Calculated properties

- MgTmKBr₆ (space group #163): r2SCAN+rVV10 Mg–Br nearest-neighbor distance 2.68 Å, Tm–Br nearest-neighbor distance 2.75 Å, K–Br nearest-neighbor distance 3.22 Å
- CsAgCuCl4 (space group P21/m): r2SCAN+rVV10 Cu–Cl nearest-neighbor distance 2.20 Å, Ag–Cl nearest-neighbor distance 2.51 Å, Cs–Cl nearest-neighbor distance 3.30 Å
- Cd₅B₃O₉F (space group #8): r²SCAN B–O nearest-neighbor distance 1.37 Å, Cd–O nearest-neighbor distance 2.20 Å, Cd–F nearest-neighbor distance 2.30 Å
- CeCsSiS₄ (space group #62): r2SCAN+rVV10 Si–S nearest-neighbor distance 2.10 Å, Ce–S nearest-neighbor distance 2.86 Å, Cs–S nearest-neighbor distance 3.48 Å
- Y2CuSn (space group Amm2): r²SCAN Cu–Sn nearest-neighbor distance 2.74 Å, Y–Cu nearest-neighbor distance 3.07 Å
- CuPtLa₂ (space group #11): r²SCAN Pt–Cu nearest-neighbor distance 2.87 Å, La–Pt nearest-neighbor distance 3.06 Å
- Ir₃YP₂ (space group #12): r²SCAN Ir–P nearest-neighbor distance 2.24 Å, Y–P nearest-neighbor distance 2.92 Å, Y–Ir nearest-neighbor distance 2.97 Å
- CsH₂ (space group #12): r²SCAN smallest hydrogen–hydrogen separation d_min 0.75 Å, Cs–H nearest-neighbor distance 3.09 Å
- kesterite SnCoCu₂Se₄: r²SCAN Co–Se nearest-neighbor distance 2.40 Å, Cu–Se nearest-neighbor distance 2.41 Å, Sn–Se nearest-neighbor distance 2.59 Å
- SbCNS₃F₆ (space group #2): r2SCAN+rVV10 C–N nearest-neighbor distance 1.29 Å, N–S nearest-neighbor distance 1.59 Å, C–S nearest-neighbor distance 1.75 Å, Sb–F nearest-neighbor distance 1.88 Å, smallest sulfur–sulfur separation d_min 2.03 Å
- Am₃Na₅O₈ (space group #166): r²SCAN Am–O nearest-neighbor distance 2.25 Å, Na–O nearest-neighbor distance 2.43 Å
- Rh₂VTa (space group #123): r²SCAN V–Rh nearest-neighbor distance 2.60 Å, Ta–Rh nearest-neighbor distance 2.82 Å
- Ca4CuIn (space group C2/c): r²SCAN Ca–Cu nearest-neighbor distance 2.98 Å, Ca–In nearest-neighbor distance 3.30 Å
- NiAg₂BaF₆ (space group #14): r2SCAN+U Ni–F nearest-neighbor distance 1.98 Å, Ag–F nearest-neighbor distance 2.36 Å, Ba–F nearest-neighbor distance 2.53 Å
- Ga₄Au₃Ba₂Ge (space group #115): r²SCAN Au–Ga nearest-neighbor distance 2.64 Å, Ga–Ge nearest-neighbor distance 2.69 Å, Ba–Ga nearest-neighbor distance 3.51 Å
- ordered PtIn₀.₅Ga₀.₅ (space group #11): r²SCAN Pt–Ga nearest-neighbor distance 2.53 Å, Pt–In nearest-neighbor distance 2.77 Å
- AlCaBa₂Si₂ (space group #72): r²SCAN Al–Si nearest-neighbor distance 2.63 Å, Ca–Si nearest-neighbor distance 2.97 Å, Ba–Si nearest-neighbor distance 3.29 Å
- C₅H₇N₃O₂ (space group #14): r2SCAN+rVV10 C–H nearest-neighbor distance 1.08 Å, C–O nearest-neighbor distance 1.22 Å, smallest nitrogen–nitrogen separation d_min 1.31 Å, C–N nearest-neighbor distance 1.33 Å
- Ba4PdTi2O10 (space group Cmce): r²SCAN Ti–O nearest-neighbor distance 1.79 Å, Pd–O nearest-neighbor distance 2.01 Å, Ba–O nearest-neighbor distance 2.68 Å
- PdFeNa₂O₄ (space group #10): r2SCAN+U Fe–O nearest-neighbor distance 1.99 Å, Pd–O nearest-neighbor distance 2.03 Å, Na–O nearest-neighbor distance 2.34 Å
- Y2CoSn3 (space group Cm): r²SCAN Co–Sn nearest-neighbor distance 2.50 Å, Y–Co nearest-neighbor distance 2.94 Å, Y–Sn nearest-neighbor distance 3.08 Å
- RbSbS3 (space group P21): r2SCAN+rVV10 smallest sulfur–sulfur separation d_min 2.06 Å, Sb–S nearest-neighbor distance 2.33 Å, Rb–S nearest-neighbor distance 3.39 Å
- AuCu₃Ba₂ (space group #69): r²SCAN smallest copper–copper separation d_min 2.47 Å, Cu–Au nearest-neighbor distance 2.66 Å, Ba–Cu nearest-neighbor distance 3.34 Å, Ba–Au nearest-neighbor distance 3.40 Å
- FeSc₆Sb₂ (space group #189): r²SCAN Sc–Fe nearest-neighbor distance 2.68 Å, Sc–Sb nearest-neighbor distance 2.99 Å